DFT results

Compound  Symmetry  System  Method  Remark  Result
rhenium interstitial in amorphous Ta50Si20N30  -  relaxed from the largest voids, mean over sites  r²SCAN  a learned potential made the glass  net Bader charge on Re in the relaxed resting position -0.59 e; Bader volume of Re at its equilibrium site 18.6 Å^3; μ(Re) at the equilibrium site 0 μ_B; equilibrium distance between Re and the closest atom 2.17 Å
titanium boride (TiB2)  P6/mmm  one extra Re atom, having taken the site of one B, which it pushed off  r²SCAN  -  Re Bader charge -0.66 e; local magnetic moment on Re 0 μ_B; trace of the relaxation volume tensor 27.6 Å^3; minimum Re-B distance 1.95 Å; minimum Re-Ti distance 2.51 Å
Re_Ru substitutional defect in amorphous Ru72B28  -  mean over sites  r²SCAN  a learned potential made the glass  q_Bader(Re) 0.43 e; QTAIM atomic volume of Re 13.7 Å^3; magnetic moment of Re 0 μ_B; d_min(Re–X), X = any neighbouring atom 2.22 Å
intermetallic Mo3Al  Pm-3n  substitutional rhenium on the molybdenum site  r²SCAN  -  Re Bader charge -1.64 e; local magnetic moment on Re 0 μ_B; trace of the relaxation volume tensor -1.2 Å^3; minimum Re-Mo distance 2.48 Å; minimum Re-Al distance 2.75 Å